Relaxed structures from a DFT study of these cases:
- an As vacancy with added 2 F near the interface of Al2O3 on cation-terminated In0.5Ga0.5As(001)
- an As vacancy near the interface of Al2O3 on cation-terminated In0.5Ga0.5As(001)

They can include metastable forms and reference structures, such as a clean host or a free molecule. Learned potentials proposed many of the starting structures, and made any amorphous part.

A periodic cell (Al58As47F2Ga28H2In28O98, charge +1), relaxed in HSE06:
263
Lattice="11.849 0 0 0 11.7451 0 0.4268 0.5867 31.418" pbc="T T T"
In 6.5 5.658 0.018
In 0.506 0.11 0.074
Ga 9.077 3.149 0.076
O 7.876 10.595 0.136
Ga 2.666 3.327 0.242
In 11.422 6.615 0.271
In 6.148 0.058 0.479
Ga 2.922 9.162 0.828
Ga 8.975 9.277 0.848
As 4.404 4.74 1.529
As 7.66 1.817 1.662
As 10.265 4.711 1.653
As 1.7 1.678 1.834
As 1.552 7.473 1.823
As 7.537 7.468 1.755
As 10.569 10.778 1.877
As 4.436 10.614 2.006
In 0.06 3.227 3.12
In 5.948 3.273 3.086
Ga 9.046 0.373 3.22
Ga 3.119 6.091 3.188
Ga 8.904 6.077 3.243
In 6.016 8.966 3.294
In 0.103 9.122 3.316
Ga 3.031 0.346 3.395
As 1.705 4.64 4.635
As 7.66 10.544 4.625
As 4.493 1.797 4.722
As 10.339 1.84 4.72
As 7.544 4.633 4.701
As 4.361 7.59 4.742
As 10.325 7.578 4.678
As 1.705 10.549 4.798
In 6.072 0.249 6.135
In 0.126 6.138 6.117
Ga 8.985 9.08 6.135
In 11.916 0.314 6.168
Ga 3.061 3.217 6.154
Ga 8.95 3.231 6.189
In 6.006 6.141 6.175
Ga 3.053 9.082 6.234
As 1.697 1.755 7.638
As 4.414 4.671 7.642
As 10.366 4.689 7.617
As 7.612 7.63 7.628
As 4.457 10.559 7.641
As 10.338 10.552 7.624
As 7.62 1.729 7.658
As 1.672 7.606 7.662
Ga 3.072 0.278 9.086
Ga 8.998 0.267 9.113
In 6.01 3.204 9.102
In 11.935 3.208 9.104
Ga 3.055 6.13 9.093
Ga 9.012 6.164 9.066
In 6.018 9.079 9.118
In 11.921 9.096 9.107
As 7.649 4.685 10.53
As 4.415 1.747 10.588
As 10.378 1.727 10.607
As 1.682 4.686 10.579
As 4.43 7.565 10.572
As 10.373 7.586 10.588
As 7.618 10.55 10.578
As 1.68 10.577 10.562
In 6.064 0.321 12.034
Ga 3.039 3.224 12.028
Ga 9.001 3.237 12.018
In 6.084 6.132 12.029
Ga 3.004 9.026 11.961
Ga 8.982 9.057 12.004
In 0.165 0.318 12.11
In 11.979 6.137 12.09
As 4.381 10.518 13.332
As 10.386 10.496 13.441
As 7.634 1.827 13.519
As 4.49 4.619 13.488
As 7.656 7.591 13.526
As 1.709 1.868 13.649
As 10.354 4.687 13.557
As 1.669 7.651 13.59
Ga 9.063 0.287 14.815
Ga 3.341 6.298 14.81
In 6.015 9.168 14.802
Ga 3.05 11.898 14.841
In 11.742 3.144 15.132
In 6.01 3.216 15.096
Ga 9.054 6.173 15.074
In 11.712 8.951 15.089
As 7.652 10.617 16.165
As 4.693 1.26 16.321
F 2.737 5.222 16.347
As 1.56 10.582 16.285
As 4.6 7.658 16.378
As 7.71 4.567 16.543
As 10.338 1.503 16.569
As 10.449 7.357 16.74
F 0.38 4.461 16.81
Ga 2.9 8.971 17.506
Ga 8.848 9.018 17.508
In 6.474 6.464 17.779
Ga 8.912 2.856 18.045
In 0.393 0.381 18.063
In 1.613 5.606 18.074
O 1.546 7.683 18.126
In 6.494 11.924 18.085
Ga 3.459 1.869 18.206
O 7.388 8.193 18.422
O 1.649 2.021 18.617
O 7.894 1.51 18.955
O 4.391 3.241 19.023
O 3.237 9.909 18.972
H 9.679 3.724 19.072
O 8.757 10.209 19.077
O 3.333 5.885 19.445
Al 0.877 8.253 19.637
O 4.07 0.798 19.652
O 0.836 4.583 19.709
O 5.915 10.509 19.684
Al 4.635 4.754 19.792
O 6.033 5.846 19.757
O 11.31 9.231 19.786
Al 7.278 9.349 19.774
O 11.664 11.688 19.994
Al 1.211 2.892 20.098
Al 10.159 10.653 20.133
Al 4.118 10.818 20.108
O 11.831 7.019 20.599
Al 4.427 2.248 20.741
Al 8.022 1.465 20.78
O 11.505 2.496 20.805
O 2.239 8.265 20.799
O 6.294 2.185 20.952
Al 3.116 6.785 20.952
O 9.594 0.514 21.117
O 2.638 2.92 21.142
Al 0.47 5.483 21.189
O 7.165 8.242 21.197
Al 6.216 6.71 21.332
O 4.785 4.029 21.416
Al 10.9 8.386 21.419
O 9.51 9.599 21.442
O 8.583 3.098 21.511
Al 11.449 0.832 21.64
O 3.238 10.586 21.738
Al 10.318 3.268 21.929
O 2.136 5.635 21.922
O 4.559 6.911 21.907
Al 6.769 3.675 21.953
O 7.387 11.924 21.963
O 4.357 1.114 22.229
O 10.956 4.916 22.164
O 6.953 5.45 22.342
Al 2.161 9.234 22.316
O 1.281 0.914 22.383
Al 3.067 4.099 22.464
O 9.833 7.405 22.473
Al 8.431 8.587 22.531
O 0.339 9.089 22.472
Al 6.034 1.055 22.681
Al 9.012 11.491 22.823
Al 2.878 12.02 22.852
O 10.886 11.441 23.016
O 11.046 2.324 23.235
O 6.555 2.687 23.394
Al 10.282 6.027 23.457
O 2.865 8.09 23.522
O 1.613 3.764 23.61
O 4.162 4.774 23.702
O 8.557 9.977 23.701
Al 1.084 2.057 23.786
Al 3.8 6.572 23.814
Al 11.857 10.251 23.797
O 7.588 7.709 23.856
O 8.886 1.177 23.957
Al 7.279 6.006 24.04
O 1.853 10.363 23.973
O 8.958 5.191 24.223
O 6.233 0.456 24.424
O 2.817 1.28 24.36
O 11.749 6.366 24.403
Al 7.388 1.774 24.63
Al 1.18 5.126 24.728
O 5.287 6.842 24.702
Al 10.341 1.71 24.916
Al 2.427 8.979 24.997
Al 8.188 8.956 25.124
O 12.116 1.474 25.229
Al 5.056 4.647 25.237
O 6.81 4.803 25.236
O 2.624 5.98 25.22
O 11.058 9.583 25.21
O 6.381 9.567 25.417
O 9.492 7.594 25.547
Al 8.56 4.169 25.715
Al 11.415 7.794 25.678
O 10.27 3.395 25.779
Al 3.713 1.471 25.892
Al 5.419 8.175 25.883
Al 6.118 11.238 25.91
O 4.638 3.037 25.963
O 7.874 2.548 26.069
O 1.271 8.339 26.134
O 3.741 8.78 26.126
O 9.774 0.532 26.293
O 1.053 4.335 26.308
O 4.609 11.836 26.564
O 8.626 9.731 26.695
Al 10.316 10.535 26.687
Al 0.76 1.078 26.839
O 4.536 5.38 26.873
Al 2.633 5.135 27.011
O 11.164 6.601 27.036
O 12.117 11.203 27.045
O 2.414 1.509 27.127
Al 11.441 3.695 27.099
Al 9.398 6.685 27.054
O 6.607 7.484 27.056
O 8.736 5.082 27.247
O 6.98 12.09 27.242
Al 8.492 1.322 27.4
Al 2.622 8.137 27.528
Al 4.861 3.693 27.73
O 11.571 2.096 27.87
O 1.939 6.501 27.947
Al 7.662 8.867 28.033
Al 5.618 6.358 28.096
O 3.114 3.844 28.198
O 10.853 9.478 28.197
O 4.198 7.607 28.322
O 6.267 4.65 28.448
Al 12.136 6.242 28.436
O 6.092 9.719 28.429
Al 5.439 12.163 28.379
O 4.923 2.136 28.483
O 8.768 2.718 28.533
O 8.887 7.496 28.466
O 1.997 9.559 28.634
Al 0.398 10.434 28.594
Al 8.005 4.263 28.717
O 11.779 4.53 28.683
Al 3.094 1.985 28.763
O 9.265 12.109 28.858
Al 10.635 1.402 29.248
O 3.736 11.935 29.152
Al 5.205 8.579 29.394
Al 10.019 8.506 29.453
O 8.474 9.544 29.501
O 6.164 7.118 29.733
O 11.471 7.22 29.671
Al 3.048 10.493 29.735
O 11.806 11.779 29.712
Al 8.092 11.193 29.793
O 1.728 2.155 29.916
O 6.531 12.051 29.852
Al 0.648 3.561 30.025
O 8.303 4.78 30.438
O 4.184 9.38 30.549
O 10.898 2.702 30.555
H 4.132 3.276 30.678
O 1.498 4.666 31.076
O 10.452 8.806 31.182
O 2.157 10.777 31.221

A periodic cell (Al58As47F2Ga28H2In28O98, charge +1), relaxed in HSE06:
263
Lattice="11.849 0 0 0 11.7451 0 0.4268 0.5867 31.418" pbc="T T T"
In 6.503 5.64 0.021
In 0.487 0.12 0.055
Ga 9.085 3.147 0.086
O 7.867 10.59 0.128
Ga 2.658 3.317 0.237
In 11.427 6.603 0.27
In 6.143 0.054 0.471
Ga 2.911 9.168 0.825
Ga 8.966 9.271 0.837
As 4.399 4.725 1.529
As 7.657 1.807 1.662
As 10.266 4.706 1.66
As 1.688 1.666 1.828
As 1.551 7.469 1.819
As 7.534 7.456 1.752
As 10.561 10.768 1.872
As 4.434 10.609 2.005
In 0.051 3.208 3.119
In 5.939 3.254 3.083
Ga 9.036 0.354 3.216
Ga 3.112 6.078 3.181
Ga 8.895 6.062 3.243
In 6.004 8.947 3.286
In 0.089 9.107 3.308
Ga 3.019 0.331 3.389
As 1.694 4.624 4.63
As 7.649 10.52 4.622
As 4.482 1.777 4.719
As 10.328 1.817 4.719
As 7.535 4.61 4.699
As 4.352 7.571 4.74
As 10.318 7.557 4.676
As 1.695 10.528 4.793
In 6.055 0.219 6.127
Ga 3.047 3.197 6.143
In 0.107 6.108 6.116
Ga 8.972 9.051 6.127
In 11.902 0.286 6.16
Ga 8.934 3.201 6.186
In 5.99 6.112 6.169
Ga 3.039 9.058 6.229
As 1.682 1.733 7.625
As 4.401 4.639 7.638
As 10.344 4.657 7.62
As 7.598 7.598 7.62
As 4.445 10.531 7.641
As 10.326 10.517 7.617
As 7.605 1.692 7.655
As 1.663 7.571 7.657
Ga 8.98 0.22 9.104
Ga 3.055 0.258 9.071
In 5.987 3.161 9.095
In 11.917 3.174 9.097
Ga 3.044 6.096 9.09
Ga 8.974 6.119 9.067
In 6.006 9.041 9.111
In 11.902 9.051 9.095
As 7.598 4.646 10.542
As 1.666 10.546 10.532
As 4.399 1.707 10.594
As 10.359 1.681 10.592
As 1.668 4.647 10.574
As 4.428 7.524 10.57
As 10.348 7.538 10.575
As 7.604 10.503 10.581
Ga 3.01 9.019 11.92
In 6.045 0.269 12.036
Ga 3.021 3.188 12.029
Ga 8.961 3.176 11.988
Ga 8.956 8.988 11.999
In 11.992 0.259 12.086
In 6.026 6.069 12.075
In 11.958 6.098 12.073
As 4.395 10.451 13.349
As 10.348 10.445 13.425
As 7.607 1.779 13.52
As 10.345 4.597 13.511
As 7.648 7.517 13.549
As 1.66 7.657 13.513
As 1.707 1.786 13.619
As 4.394 4.595 13.556
In 5.955 9.031 14.849
Ga 3.066 11.851 14.839
Ga 8.995 11.933 14.812
Ga 3.176 6.274 14.864
In 11.653 2.949 15.04
Ga 9.011 6.01 15.035
In 11.796 8.99 15.031
In 5.985 3.182 15.088
F 2.043 5.511 16.198
As 7.613 10.505 16.18
As 4.69 1.237 16.327
As 1.602 10.562 16.31
As 4.54 7.536 16.437
As 10.294 1.353 16.552
As 7.683 4.522 16.56
As 10.448 7.339 16.614
F 11.834 4.147 16.822
Ga 2.896 8.914 17.563
Ga 8.867 8.992 17.578
In 0.626 5.863 17.822
In 6.467 6.427 17.838
Ga 8.929 2.785 18.005
In 0.432 0.384 18.076
In 6.483 11.902 18.088
Ga 3.472 1.923 18.207
O 1.482 7.761 18.175
O 7.418 8.156 18.463
O 1.653 2.062 18.572
O 7.893 1.479 18.945
O 4.447 3.26 19.02
H 9.714 3.662 19.011
O 3.187 9.94 18.99
O 8.768 10.197 19.099
O 3.46 6 19.489
O 4.079 0.819 19.642
O 0.774 4.712 19.604
Al 0.926 8.351 19.71
O 5.9 10.49 19.679
Al 4.632 4.796 19.798
O 6.124 5.801 19.809
Al 7.275 9.347 19.799
O 11.318 9.291 19.818
Al 1.208 3.018 20.001
O 11.68 11.738 19.999
Al 4.104 10.839 20.113
Al 10.172 10.703 20.157
O 11.83 7.089 20.6
Al 4.442 2.287 20.721
Al 8.036 1.489 20.775
O 11.536 2.562 20.769
O 6.313 2.2 20.945
O 2.274 8.311 20.859
Al 3.164 6.824 20.953
O 9.612 0.553 21.111
O 2.624 3.006 21.074
Al 0.496 5.546 21.152
O 7.173 8.258 21.222
O 4.803 4.04 21.424
Al 6.227 6.717 21.363
Al 10.902 8.437 21.444
O 8.601 3.132 21.481
O 9.509 9.654 21.474
Al 11.475 0.901 21.642
O 3.256 10.626 21.761
Al 10.339 3.316 21.894
Al 6.772 3.704 21.937
O 2.142 5.675 21.909
O 4.585 6.956 21.971
O 7.4 11.937 21.95
O 10.981 4.963 22.138
O 4.364 1.174 22.216
O 1.305 0.957 22.38
Al 3.076 4.141 22.44
O 6.974 5.465 22.368
Al 2.182 9.273 22.365
O 9.839 7.443 22.486
O 0.35 9.126 22.489
Al 8.432 8.616 22.555
Al 6.048 1.089 22.66
Al 9.027 11.502 22.818
Al 2.901 12.073 22.844
O 10.902 11.479 23.018
O 11.06 2.345 23.195
O 6.581 2.711 23.38
Al 10.31 6.052 23.446
O 1.629 3.796 23.602
O 2.88 8.126 23.564
O 4.166 4.807 23.697
O 8.557 10.003 23.725
Al 1.106 2.093 23.78
Al 3.825 6.609 23.809
Al 11.866 10.288 23.811
O 8.894 1.199 23.945
O 7.59 7.727 23.874
O 1.857 10.39 24
Al 7.323 6.017 24.05
O 8.993 5.212 24.226
O 6.237 0.48 24.407
O 2.833 1.317 24.357
O 11.768 6.394 24.403
Al 7.396 1.795 24.621
Al 1.203 5.153 24.726
O 5.285 6.845 24.751
Al 10.354 1.719 24.891
Al 2.433 9.013 25.031
Al 8.191 8.973 25.143
O 12.127 1.493 25.211
Al 5.067 4.709 25.236
O 6.834 4.823 25.244
O 2.643 5.998 25.238
O 11.064 9.602 25.214
O 6.381 9.582 25.432
O 9.499 7.612 25.56
Al 8.579 4.177 25.71
Al 11.425 7.813 25.684
O 10.282 3.4 25.76
Al 3.725 1.51 25.887
Al 5.42 8.192 25.914
Al 6.115 11.261 25.891
O 4.649 3.078 25.956
O 7.882 2.558 26.07
O 1.276 8.358 26.156
O 3.748 8.813 26.159
O 9.785 0.541 26.276
O 1.061 4.353 26.303
O 4.613 11.864 26.553
O 8.633 9.743 26.712
Al 10.323 10.547 26.692
Al 0.766 1.096 26.828
O 4.554 5.402 26.896
Al 2.646 5.154 27.011
O 11.177 6.611 27.035
O 12.124 11.221 27.044
O 2.42 1.532 27.119
Al 11.448 3.71 27.086
Al 9.413 6.691 27.057
O 6.622 7.5 27.077
O 8.766 5.078 27.25
O 6.981 12.101 27.229
Al 8.501 1.318 27.38
Al 2.629 8.152 27.547
Al 4.875 3.711 27.723
O 11.576 2.112 27.858
O 1.952 6.513 27.959
Al 7.677 8.867 28.046
Al 5.635 6.365 28.11
O 3.124 3.859 28.198
O 10.866 9.487 28.202
O 4.21 7.623 28.334
O 6.296 4.651 28.447
Al 12.147 6.249 28.433
Al 5.443 12.182 28.368
O 4.93 2.152 28.474
O 8.827 2.71 28.53
O 8.902 7.493 28.473
O 6.117 9.727 28.46
O 1.998 9.579 28.643
Al 0.4 10.459 28.597
Al 8.034 4.254 28.714
O 11.783 4.539 28.677
Al 3.1 2.005 28.755
O 9.258 12.097 28.835
O 3.743 11.951 29.146
Al 10.596 1.441 29.222
Al 5.216 8.588 29.41
Al 10.036 8.508 29.455
O 8.492 9.54 29.515
O 6.167 7.118 29.75
O 11.483 7.222 29.673
Al 3.056 10.511 29.735
O 11.785 11.808 29.704
Al 8.086 11.188 29.78
O 6.536 12.071 29.843
O 1.734 2.168 29.911
Al 0.647 3.568 30.016
O 8.313 4.766 30.44
O 10.898 2.712 30.555
O 4.186 9.395 30.555
H 4.132 3.266 30.681
O 1.493 4.668 31.078
O 10.459 8.796 31.19
O 2.156 10.794 31.218

A periodic cell (Al58As47F2Ga28H2In28O98, net moment 1 μB), relaxed in HSE06:
263
Lattice="11.849 0 0 0 11.7451 0 0.4268 0.5867 31.418" pbc="T T T"
In 6.499 5.641 0.026
In 0.487 0.114 0.064
Ga 9.081 3.145 0.086
O 7.856 10.581 0.127
Ga 2.657 3.325 0.247
In 11.421 6.602 0.275
In 6.137 0.054 0.468
Ga 2.908 9.171 0.828
Ga 8.961 9.268 0.841
As 4.382 4.747 1.532
As 7.638 1.819 1.658
As 10.246 4.716 1.663
As 1.668 1.683 1.832
As 1.533 7.487 1.825
As 7.513 7.471 1.755
As 10.542 10.782 1.872
As 4.416 10.629 2.004
In 11.882 3.228 3.134
In 5.921 3.273 3.089
Ga 9.016 0.374 3.222
Ga 3.091 6.102 3.193
Ga 8.875 6.084 3.25
In 5.986 8.971 3.296
In 0.07 9.128 3.318
Ga 2.999 0.354 3.396
As 1.665 4.66 4.638
As 7.617 10.558 4.628
As 4.452 1.81 4.722
As 10.296 1.849 4.723
As 7.504 4.644 4.701
As 4.321 7.606 4.744
As 10.286 7.591 4.679
As 1.665 10.563 4.797
In 6.021 0.26 6.145
In 11.923 6.149 6.131
Ga 8.939 9.093 6.139
In 11.872 0.324 6.175
Ga 3.019 3.237 6.155
Ga 8.903 3.243 6.197
In 5.959 6.148 6.181
Ga 3.006 9.098 6.242
As 1.643 1.785 7.628
As 4.362 4.687 7.647
As 10.301 4.71 7.628
As 7.554 7.651 7.623
As 4.397 10.582 7.649
As 10.283 10.569 7.623
As 7.56 1.752 7.66
As 1.615 7.627 7.664
Ga 3.007 0.316 9.093
Ga 8.934 0.284 9.115
In 5.954 3.225 9.126
In 11.881 3.231 9.11
Ga 2.994 6.148 9.1
Ga 8.932 6.184 9.085
In 5.958 9.094 9.124
In 11.859 9.114 9.119
As 4.357 1.765 10.602
As 10.305 1.755 10.59
As 1.618 4.71 10.58
As 7.553 4.73 10.562
As 4.361 7.591 10.569
As 10.292 7.614 10.59
As 1.598 10.629 10.554
As 7.551 10.571 10.576
Ga 2.937 9.077 11.936
Ga 2.982 3.255 12.043
Ga 8.928 3.262 12.01
Ga 8.896 9.079 12.025
In 6.001 0.328 12.06
In 11.902 0.334 12.123
In 5.959 6.16 12.096
In 11.908 6.172 12.088
As 4.324 10.518 13.349
As 7.577 1.853 13.512
As 10.278 4.711 13.536
As 1.581 7.732 13.531
As 10.258 10.541 13.475
As 1.617 1.884 13.616
As 4.33 4.68 13.551
As 7.567 7.624 13.553
Ga 2.975 11.937 14.811
Ga 8.939 0.309 14.901
Ga 2.978 6.238 14.929
In 5.935 9.181 14.888
In 5.918 3.232 15.049
In 11.676 3.179 15.113
Ga 8.99 6.192 15.077
In 11.637 8.981 15.058
As 1.535 10.564 16.247
As 4.643 1.265 16.257
As 7.464 10.731 16.311
As 4.49 7.565 16.382
As 7.651 4.544 16.513
As 10.339 1.505 16.591
F 0.395 4.633 16.613
As 10.384 7.405 16.72
F 2.946 4.091 17.127
Ga 2.88 8.975 17.511
Ga 8.776 9.068 17.46
In 6.44 6.449 17.762
Ga 3.39 2.358 17.889
Ga 8.862 2.828 18.037
In 1.738 5.591 17.962
In 0.469 0.365 18.059
O 1.558 7.668 18.136
In 6.197 12.043 18.3
O 7.367 8.165 18.392
O 1.707 2.011 18.614
O 7.859 1.488 18.97
O 4.546 3.201 19.049
O 3.113 9.949 18.985
H 9.598 3.729 19.065
O 8.774 10.147 19.11
O 3.412 5.878 19.454
O 4.35 0.717 19.568
Al 0.919 8.242 19.649
O 0.898 4.595 19.652
O 5.869 10.347 19.736
Al 4.702 4.742 19.807
O 6.098 5.83 19.772
O 11.348 9.218 19.81
Al 7.282 9.293 19.76
O 11.688 11.678 19.977
Al 1.254 2.903 20.067
Al 10.186 10.626 20.124
Al 4.115 10.77 20.106
O 11.87 7.017 20.622
Al 4.486 2.185 20.66
Al 8.066 1.452 20.782
O 11.554 2.493 20.794
O 2.283 8.241 20.819
Al 3.169 6.765 20.95
O 6.34 2.16 20.98
O 9.636 0.509 21.113
O 2.695 2.9 21.095
Al 0.523 5.467 21.142
O 7.234 8.202 21.2
Al 6.264 6.692 21.34
O 4.838 4.007 21.423
Al 10.939 8.38 21.433
O 8.622 3.086 21.517
O 9.567 9.616 21.488
Al 11.486 0.816 21.615
O 3.241 10.58 21.744
Al 10.358 3.257 21.912
O 2.184 5.607 21.908
O 4.605 6.902 21.925
Al 6.79 3.66 21.957
O 7.426 11.902 21.959
O 11.009 4.902 22.137
O 4.38 1.106 22.204
O 6.999 5.43 22.349
Al 2.187 9.218 22.326
O 1.311 0.909 22.375
Al 3.129 4.066 22.437
O 9.866 7.393 22.481
Al 8.467 8.576 22.538
O 0.372 9.075 22.494
Al 6.063 1.049 22.654
Al 9.051 11.459 22.808
Al 2.911 12.024 22.838
O 10.926 11.444 23.026
O 11.077 2.327 23.234
O 6.585 2.676 23.402
Al 10.337 5.999 23.427
O 2.895 8.08 23.535
O 1.658 3.745 23.594
O 4.194 4.763 23.697
O 8.576 9.963 23.716
Al 1.106 2.049 23.774
Al 3.829 6.558 23.796
Al 11.888 10.245 23.807
O 7.606 7.692 23.861
O 8.915 1.151 23.953
Al 7.358 5.98 24.029
O 1.875 10.351 23.995
O 9.017 5.17 24.217
O 2.847 1.277 24.351
O 11.781 6.347 24.401
O 6.252 12.186 24.41
Al 7.417 1.749 24.62
Al 1.218 5.103 24.71
O 5.285 6.816 24.734
Al 10.37 1.688 24.898
Al 2.447 8.967 25.006
Al 8.201 8.94 25.129
O 12.143 1.459 25.222
Al 5.09 4.684 25.236
O 6.854 4.807 25.238
O 2.652 5.959 25.223
O 11.077 9.569 25.214
O 6.39 9.551 25.424
O 9.506 7.583 25.556
Al 8.592 4.148 25.71
Al 11.434 7.776 25.672
O 10.292 3.371 25.774
Al 3.735 1.484 25.88
Al 5.428 8.16 25.893
Al 6.127 11.229 25.894
O 4.66 3.055 25.959
O 7.893 2.53 26.065
O 1.289 8.322 26.138
O 3.756 8.778 26.145
O 9.796 0.515 26.29
O 1.073 4.321 26.297
O 4.626 11.842 26.556
O 8.638 9.717 26.702
Al 10.332 10.518 26.686
Al 0.778 1.068 26.836
O 4.56 5.383 26.89
Al 2.651 5.131 27.002
O 11.183 6.592 27.037
O 12.135 11.194 27.048
O 2.431 1.512 27.117
Al 11.462 3.684 27.088
Al 9.418 6.671 27.057
O 6.618 7.478 27.073
O 8.768 5.061 27.247
O 6.992 12.076 27.233
Al 8.508 1.3 27.385
Al 2.632 8.131 27.536
Al 4.879 3.692 27.722
O 11.588 2.089 27.866
O 1.955 6.49 27.95
Al 7.673 8.851 28.036
Al 5.632 6.35 28.11
O 3.13 3.842 28.195
O 10.864 9.472 28.205
O 4.205 7.604 28.338
O 6.295 4.637 28.448
Al 12.152 6.234 28.436
O 6.11 9.71 28.449
Al 5.444 12.162 28.363
O 4.935 2.135 28.478
O 8.817 2.698 28.53
O 8.901 7.478 28.47
O 2 9.555 28.641
Al 0.402 10.438 28.603
Al 8.033 4.244 28.713
O 11.79 4.521 28.674
Al 3.104 1.988 28.754
O 9.26 12.09 28.85
O 3.743 11.933 29.141
Al 10.608 1.42 29.231
Al 5.212 8.575 29.407
Al 10.029 8.495 29.455
O 8.485 9.528 29.505
O 6.168 7.108 29.746
O 11.483 7.209 29.673
Al 3.054 10.495 29.732
O 11.791 11.789 29.709
Al 8.082 11.176 29.781
O 6.53 12.053 29.841
O 1.738 2.155 29.91
Al 0.651 3.555 30.018
O 8.312 4.765 30.436
O 10.9 2.702 30.556
O 4.186 9.383 30.556
H 4.13 3.267 30.692
O 1.492 4.667 31.069
O 10.449 8.791 31.188
O 2.152 10.787 31.211
